Simulation summary

RPBE//rev-vdW-DF2 predicts that the CHCHCHCHCC/Mo(110) adsorption system (remark: the same calculation in rev-vdW-DF2 missed its lab check) has a ΔE_f [CH₄(g)/H₂(g) reference] of 6.47 eV. HSE06 (partly with r²SCAN force constants) + T-matrix and Boltzmann transport gives a gallium substitutional on zirconium in monoclinic ZrO₂ (P2₁/c, #14) (charge -1, no free-carrier scattering, 1e20 defects/cm³, averaged over directions) (remark: the same calculation in r2SCAN missed its lab check on dopants that give free carriers; the host's anharmonic force constants fit less well than usual) a κ_L (300 K, defect mass perturbation only) of 11.0 W m-1 K-1. transition-state theory on r²SCAN+rVV10 gives the reaction Hf(OtBu)4 → C16H35HfO4* + H* (by C-H scission; Hf(OtBu)4 = tetrakis(tert-butoxo)hafnium) at a full inhibitor layer of bis(dimethylamino)dimethylsilane (bound by SiMe2(NMe2)2 → SiC4H12N* + C2H6N*; 1.3 per nm²) on bare W(110) (1.48 nm² cell, gas at 10 Pa) (remark: not checked against measurements; assumes that the H is carried off; the inhibitors move aside, over an unknown barrier; with estimated vibrations) a log10(r_net / s⁻¹) per site at 150 °C, competing reactions neglected of -12.5, a log10(r_net / s⁻¹) per site at 250 °C, competing reactions neglected of -11.5 and a log10(r_net / s⁻¹) per site at 350 °C, competing reactions neglected of -10.8. ωB97X-D3(BJ) gives gaseous HfH⁻ (triplet, anion of: hafnium monohydride) a distance between Hf and H of 1.977 Å. r²SCAN+rVV10 gives a freestanding (100)-oriented monoclinic Hf₀.₅Zr₀.₅O₂ (P21/c) thin film with a thickness of 8 cation layers (Hf and Zr in alternate planes, bare) (remark: not checked against measurements; the k-mesh can miss a band edge) an EA (bulk band edge, mean of both faces) of 3.55 eV. GGA-PBEsol predicts that a (001) superlattice of perovskite SrTiO3 and BaTiO3 (2 and 2 cation planes in turn, stress-free, space group Cm, pseudocubic axes a ≤ b) (remark: not checked against measurements; the cell is polar, so this may be a frozen ferroelectric's response; its symmetry isn't settled; omits the quantum motion that keeps real SrTiO3 non-polar) has an ionic polarisation using formal charges of 19.4 μC/cm2. transition-state theory with Eckart tunneling on PBE0-D3(BJ)//ωB97X-D3(BJ) predicts that the gas-phase reaction Si(CH3)3(NHSi(CH3)3) + Si(CH3)(OSiH3)3 → Si(CH3)4 + Si(CH3)3(NHSi(OSiH3)3) (second reactant: a molecular model of a methyl; surface modeled: a low-k organosilicate) (remark: not checked against measurements) has a log10 k_HPL at 100 °C (k in cm³/molecule/s) of -51.9, a log10 k_HPL at 200 °C (k in cm³/molecule/s) of -44.9, a log10 k_HPL at 300 °C (k in cm³/molecule/s) of -40.4 and a log10 k_HPL at 400 °C (k in cm³/molecule/s) of -37.1. optB88-vdW//rev-vdW-DF2 predicts that hydrogen transfer from adsorbed SiH₃N(C(CH₃)(NCH₃))(CH₃) to the Cu(111) surface leaving adsorbed SiH₂N(C(CH₃)(NCH₃))(CH₃) (remark: the same calculation in rev-vdW-DF2 missed its lab check; it probably has a faster way to split) has an E_TS − E_IS, with the adsorbed reactant as initial state of 0.05 eV and a transition-state level on the energy profile, with the gas-phase reactant as zero of -0.78 eV.